Computed values

Crystal & System & Method & Largest displacement in the slab (as the SiH comes clear) [Å] \\
\hline
Si(110):H (1 H on each outermost Si) & recoil ejection of SiH from the surface, kick along the outward normal to the group SiH as a whole, which has 3 Si-Si bonds to the surface and whose Si lies 1.22 Å below the highest atom, 1.25 nm² cell at 0 K, one trajectory after a recoil of 10.53 eV & r2SCAN molecular dynamics & 0.46 \\